Computed values

DFT-r2SCAN predicts that Na2MnF6 in Fm-3m (remark: doubtful) has a hole mass (harmonic mean over directions) of 4.298 m_e.
mBJ predicts that BaCaHf$_2$O$_6$ in I4mm, #107 (remark: doubtful) has a hole mass (harmonic mean over directions) of 1.711 m_e.
PBE+D3(BJ) gives NaBaLaTeO$_6$ in F$\bar{4}$3m, #216 (remark: doubtful) a hole mass (harmonic mean over directions) of 1.474 m_e.
r2SCAN+rVV10 predicts that CdSn5O6 in Cm has a hole mass (harmonic mean over directions) of 0.967 m_e.
DFT-PBE gives TiSiC2 in P3m1 a hole mass (harmonic mean over directions) of 0.694 m_e.
DFT (LDA) predicts that germanium diselenide in P3$_2$21, #154 has a hole mass (harmonic mean over directions) of 0.562 m_e.
MS2 predicts that BaSrZr$_2$O$_6$ in Imm2, #44 (remark: doubtful: the cell may not be fully relaxed) has a hole mass (harmonic mean over directions) of 1.290 m_e.
DFT-PBE gives SrCaSn2O6 in Fm-3m (at 5 GPa) (remark: doubtful) a hole mass (harmonic mean over directions) of 1.011 m_e.
AM05 gives Cs$_2$AgTaS$_4$ in Fddd, #70 (-1.5% uniaxial strain parallel to [100]) a hole mass (harmonic mean over directions) of 1.696 m_e, an energy relative to the unstrained cell of 1.236 meV/atom and a uniaxial stress, positive in tension of -0.832 GPa.
PW91 gives Pb$_2$ZrSnO$_6$ in I4mm, #107 (remark: doubtful) a hole mass (harmonic mean over directions) of 1.044 m_e.
DFT-PBE gives MgScLuO4 in I4mm a hole mass (harmonic mean over directions) of 1.216 m_e.
mBJ predicts that RbO$_4$Cl in F$\bar{4}$3m, #216 ((001) in-plane biaxial strain of +1.2%) (remark: doubtful) has a hole mass (harmonic mean over directions) of 5.958 m_e.
DFT (LDA) gives GeSiAs2O in Cc (-3.6% biaxial strain in the (100) plane, other dimensions held) a hole mass (harmonic mean over directions) of 0.386 m_e.
DFT-PBE predicts that ScCu$_2$GaO$_4$ in P$\bar{3}$m1, #164 (at 3 GPa) (remark: doubtful) has a hole mass (harmonic mean over directions) of 1.096 m_e.
DFT-r2SCAN predicts that rhombohedral Al2LuYO6 in R3 (remark: doubtful) has a hole mass (harmonic mean over directions) of 1.763 m_e.
PW91 predicts that Cd$_2$TiSiO$_6$ in Fm$\bar{3}$m, #225 (remark: doubtful) has a hole mass (harmonic mean over directions) of 1.473 m_e.
When unstrained C (diamond, Fd-3m) is measured, the hole mass is 0.75 m_e (298 K). GFN1-xTB (tight binding) predicts that C in Fd-3m (-0.5% biaxial strain in the (001) plane) has a hole mass (harmonic mean over directions) of 0.422 m_e, an energy relative to the unstrained cell of 1.056 meV/atom and a mean in-plane stress, positive in tension of -6.105 GPa.
DFT-PBE gives K2ClF in P4/mmm (remark: doubtful) a hole mass (harmonic mean over directions) of 4.517 m_e.
DFT-PBE gives MgCdZnTe$_3$ in P3m1, #156 ((0001) in-plane biaxial strain of +0.5%) a hole mass (harmonic mean over directions) of 0.226 m_e, an energy relative to the unstrained cell of 0.350 meV/atom and a mean in-plane stress, positive in tension of 0.336 GPa.
DFT-PBEsol gives BaLaBiCl$_8$ in C2, #5 (-1% uniaxial strain parallel to [010]) a hole mass (harmonic mean over directions) of 1.652 m_e, an energy relative to the unstrained cell of 0.624 meV/atom and a uniaxial stress, positive in tension of -0.712 GPa.
PBEsol+SOC gives Li$_3$VTe$_3$S in R3m, #160 a hole mass (harmonic mean over directions) of 0.795 m_e.
PW91 predicts that MgZnSn2O6 in Cm (remark: doubtful) has a hole mass (harmonic mean over directions) of 6.748 m_e.
DFT (LDA) predicts that CaHf$_2$O$_5$ in Cmcm, #63 ((001) in-plane biaxial strain of +1.5%) (remark: doubtful) has a hole mass (harmonic mean over directions) of 1.336 m_e.
DFT-PBE gives Sr$_2$ZrSnO$_6$ in Pmna, #53 (remark: doubtful) a hole mass (harmonic mean over directions) of 2.073 m_e.